{"formula": "β-Si3N4(0001) with 6.0 NH2 and 6.0 NH per nm²", "case": "band of the bend of NH bonded to two Si (the higher in wavenumber of 2 such; one mode per cell) at the reacting site before the step N-MoF5* + N2H4 → N-MoF4(NHNH2)* + HF (earlier: MoF6 binds at N-H and loses F as HF; one surface proton had also moved), 1.5 nm² cell", "xc": "r2SCAN+rVV10", "remark": "such values missed their lab check in r2SCAN+rVV10", "harmonic wavenumber [cm^-1]": 1227, "harmonic wavenumber ν̃ of the deuterated analogue (D instead of H) [cm^-1]": 1026}
{"formula": "NHN adsorbed on Ir(100)", "xc": "rev-vdW-DF2", "net atoms-in-molecules (AIM) charge of the adsorbate [e]": -0.72, "adsorbate-induced work function change, one adsorbate per 1.19 nm² [eV]": -0.35, "highest harmonic wavenumber of the adsorbate [cm^-1]": 3336}
{"formula": "Si", "case": "(N_i–Sn_Si) defect complex, total magnetic moment 0 μB for q = +1 and 1 μB for q = 0", "xc": "DD-r2SCAN", "ΔQ (+1/0) [amu^½ Å]": 1.52, "largest single-atom relaxation between charge states +1 and 0 [Å]": 0.07}
{"formula": "baddeleyite-type HfO2", "case": "(Cu_i–In_Hf) defect complex, charge +2, atom: O with 1 Cu at 1.82 Å, 2 Hf at 2.15 to 2.22 Å and 1 In at 2.27 Å, 1.8 Å from the defect", "xc": "PBEsol ΔSCF on r2SCAN geometries", "remark": "such values missed their lab check; less sure, as charge may have moved towards the hole", "O 1s core-level shift relative to the same site in the perfect crystal [eV]": 0.98, "O 1s binding energy minus its site-averaged value in the defect-free lattice [eV]": 0.74}
{"formula": "indium gallium oxide (amorphous, 1 In per 2 Ga)", "case": "O atom (bonded to 1 In and 3 Ga; 3.88 Å from the defect) at an O vacancy (charge +2; the missing O was bonded to 3 In and 1 Ga; nearest metals Ga at 2.3 Å, In at 2.3 Å, In at 2.4 Å, In at 2.7 Å and Ga at 2.9 Å)", "xc": "r2SCAN", "remark": "such values missed their lab check; a learned potential made the glass", "¹⁷O quadrupole coupling constant (C_Q) [MHz]": 3.39, "electric field gradient asymmetry parameter": 0.73}
{"formula": "diamond (C)", "case": "(H_i–Si_C) defect complex, total spin moment of 1 μB in the 0 charge state and 0 μB in the -1 charge state, with a metastable structure in the -1 charge state", "xc": "HSE06", "remark": "the pair isn't bound at some charges; such energies were too low in their lab check", "vertical emission energy for radiative electron capture at charge state 0 [eV]": 1.34, "vertical defect-to-conduction-band transition energy, initial charge -1 [eV]": 1.65, "photon energy of vertical emission on hole capture at charge -1, if radiative [eV]": 3.64, "vertical photoionisation energy for hole release from charge state 0 [eV]": 3.96}
{"formula": "m-ZrO2", "case": "C_i center, total spin moment of 0 μB in the +4 charge state and 1 μB in the +3 charge state, with a metastable structure in the +4 charge state", "xc": "HISS", "remark": "one charge is never the lowest (negative U); such values missed their lab check", "photoluminescence linewidth at 0 K for recombination of a conduction-band electron with the defect in charge state +4 [eV]": 0.53}
{"formula": "OH-terminated α-cristobalite SiO2(101) with 4.9 OH nm⁻² as single silanols", "case": "reaction O-BH2* + H2O → O-BH(OH)* + H2 (co-reactant's ligand exchange; following O-H* + BH3 → O-BH2* + H2; the grafted B is bonded to one O of the surface), cell area 1.63 nm²", "xc": "RPBE//r2SCAN+rVV10", "remark": "r2SCAN+rVV10 missed its lab check on barriers", "E_a (from the adsorbed state) [eV]": 0.80, "TS energy relative to isolated reactants [eV]": 0.33, "E_a,rev (from adsorbed products) [eV]": 1.48}
{"formula": "MgF2 (110) surface", "case": "ligand transfer F* + SOCl2 → Cl* + SOFCl, which hands Cl to a top Mg atom (originally bonded to 5 F), 1.58 nm² supercell", "xc": "transition-state theory on HSE06-D3(BJ)//r2SCAN+rVV10", "remark": "r2SCAN+rVV10 missed its lab check on barriers; a lower path may exist; the products lie above the transition state", "log10 of the rate in s⁻¹ at which a free site reacts over the barrier with the gas at 1 Torr, 250 °C": -1.5, "log10 of the rate in s⁻¹ at which a free site reacts over the barrier with the gas at 1 Torr, 350 °C": -1.1, "common logarithm of the elementary-step rate constant in s⁻¹ at 150 °C, referenced to the adsorbed state": -2.0, "common logarithm of the elementary-step rate constant in s⁻¹ at 250 °C, referenced to the adsorbed state": 0.8, "common logarithm of the elementary-step rate constant in s⁻¹ at 350 °C, referenced to the adsorbed state": 2.8}
{"formula": "CH3O on Ru(10-15) with 0.6 p-cymene nm⁻² preadsorbed", "case": "1.69 nm² cell, cymene: p-cymene", "xc": "r2SCAN+rVV10//rev-vdW-DF2", "remark": "the same calculation in rev-vdW-DF2 missed its lab check on clean surfaces; the search may have missed a lower arrangement of the layer", "formation energy relative to CH4(g), H2O(g) and H2(g) [eV]": -0.07}
{"formula": "aqueous cleavage of the Ga-O bond of Ga(OH)2(H2O)-OZn(OH)(H2O)2 (a cluster model of an oxide of In, Ga, Zn or Sn, such as IGZO or ITO) by H2O2 (keeping its O-O bond)", "case": "3 additional explicit water molecules, 1 M etchant, pathway in which the metal first binds the incoming group", "xc": "r2SCAN-D4/SMD//B3LYP-D4", "remark": "this method missed its lab check; the change with temperature is unreliable; the metal has fewer neighbors than in many solids, so may react far more easily than its film; the metal may hold too few waters; ωB97M-V's barriers on metals are below measured ones; forms with a further bridge, which can be much lower, were left out", "common logarithm of the transition-state theory (TST) rate per bond per second in 1 molar etchant at 80 °C": 7.5}
{"formula": "initially clean rutile GeO2(110) with 2.8 adsorbed HF molecules per nm²", "case": "removal of one surface atom as H2O(g), 1.07 nm² supercell", "xc": "RPBE//r2SCAN+rVV10", "remark": "not checked against measurements; an upper bound; sensitive to the slab's thickness", "E_removal (easiest site found, any ligands from the surface) [eV]": 2.23}
{"formula": "short-circuited Ru(0001)/Pca2_1-HfO2(111)/Ru(0001) heterostructure", "case": "6 cation planes thick, hcp Ru strained to fit the film, abrupt single-domain model, polarization counted from cubic fluorite, with 1/2 N added for each outermost cation at its top interface, polarized away from the top interface, planes counted from the interface that the polarization points away from", "xc": "r2SCAN+rVV10", "remark": "not checked against measurements", "local density of states at the Fermi energy in cation plane 1 [per eV per cation]": 0.035, "local density of states at the Fermi energy in cation plane 2 [per eV per cation]": 0.0018, "local density of states at the Fermi energy in cation plane 3 [per eV per cation]": 0.00013, "local density of states at the Fermi energy in cation plane 4 [per eV per cation]": 0.00030, "local density of states at the Fermi energy in cation plane 5 [per eV per cation]": 0.0056, "local density of states at the Fermi energy in cation plane 6 [per eV per cation]": 0.12}
{"formula": "amorphous oxide with a metal composition of In:Ga:Zn = 3:1:1", "case": "Zn atom (neighbours O at 1.96, 2.01 and 2.03 Å; H at 1.68 Å; nearest metal In at 3.09 Å; 1.68 Å from the defect) at an O vacancy holding one H (charge -1; as H on metal; the missing O was bonded to 2 In and 2 Zn; nearest metals Zn at 1.9 Å, In at 2.2 Å, In at 2.3 Å, Zn at 2.3 Å and Zn at 3.0 Å)", "xc": "HSE06 ΔSCF on r2SCAN geometries", "remark": "not checked against measurements; a learned potential made the glass; it may ionize in a larger cell; metals trap two of the electrons, and in HSE06 such forms are almost never as stable as charge +1; without the cell's charged background, about 0.2 eV higher per unit of positive charge", "XPS chemical shift ΔE_b of the Zn 2p level relative to its mean in the defect-free film [eV]": -0.08}
{"formula": "cubic Sc2O3", "case": "La_Sc center, site 8a, first coordination shell 6 × O, average site–O distance 2.12 Å", "xc": "DD-RSH-CAM", "La off-site displacement, q = +2 [Å]": 0.07}
{"formula": "Ge3N4", "sg": "P63/m", "case": "β-Si3N4-type phase, tensile loading in the [2-1-10] direction, all other stresses zero", "xc": "r2SCAN", "d_min(Ge–N) at peak stress (neighbor pairs of the unstrained lattice) [Å]": 1.82, "maximum Ge–N bond length at peak stress (bonds as defined in the unstrained crystal) [Å]": 2.08}